Simulation summary

We ran r²SCAN on Ga5RuNi4 (P4/mmm, no. 123) and found that its reflectance (450 nm) is 38 %, its reflectance (550 nm) is 47 %, its reflectance (633 nm) is 49 % and its reflectance (650 nm) is 49 %.

When SrAu (Pnma) is calculated with r²SCAN, the reflectance (450 nm) is 37 %, the reflectance (550 nm) is 49 %, the reflectance (633 nm) is 64 % and the reflectance (650 nm) is 64 %.

When SnPtTe4 (P2/m, no. 10) is calculated with r²SCAN+rVV10, the reflectance (450 nm) is 55 %, the reflectance (550 nm) is 61 %, the reflectance (633 nm) is 60 % and the reflectance (650 nm) is 60 %.

We ran r²SCAN on TaTiB2 (Amm2, no. 38) and found that its reflectance (450 nm) is 42 %, its reflectance (550 nm) is 49 %, its reflectance (633 nm) is 50 % and its reflectance (650 nm) is 51 %.

We ran r²SCAN+rVV10 on BiLa4SeS2 (P2/m, no. 10) and found that its reflectance (450 nm) is 28 %, its reflectance (550 nm) is 25 %, its reflectance (633 nm) is 20 % and its reflectance (650 nm) is 20 %.

When Zn4Ag3PdSr2 (P-4m2, no. 115) is calculated with r²SCAN, the reflectance (450 nm) is 69 %, the reflectance (550 nm) is 75 %, the reflectance (633 nm) is 79 % and the reflectance (650 nm) is 79 %.

We ran r²SCAN on Ga2Au2ScSr (P-3m1, no. 164) and found that its reflectance (450 nm) is 44 %, its reflectance (550 nm) is 51 %, its reflectance (633 nm) is 51 % and its reflectance (650 nm) is 52 %.

When Al3RhLa3Si2 (P-62m, no. 189) is calculated with r²SCAN, the reflectance (450 nm) is 51 %, the reflectance (550 nm) is 54 %, the reflectance (633 nm) is 53 % and the reflectance (650 nm) is 53 %.